First-principles data

[PBEsol ΔSCF on r2SCAN+rVV10 geometries] adsorbate-free Co(0001), surface Co atom (bonded to 9 Co, and to S of the adsorbate; level with the adsorbate-free surface's top heavy atom) beside reacted thiophene (rearranged), coverage 1.19 per nm² (remark: its lab check passed, but had no case like this; other products may be lower; about the mean of a spin-split line): ΔE_B(Co 2p3/2) relative to the substrate line = -0.06 eV
[PBEsol ΔSCF on r2SCAN+rVV10 geometries] bare CoSi2(111), ending in a Si-Co-Si trilayer, surface Co atom (bonded to 7 Si, and to C of the adsorbate; 0.5 Å below the adsorbate-free surface's top heavy atom) beside reacted HCOOH (split into OH (on Si) and CHO (on Co and Si)), coverage 0.91 per nm² (remark: its lab check passed, but had no case like this; other products may be lower): ΔE_B(Co 2p3/2) relative to the substrate line = 0.39 eV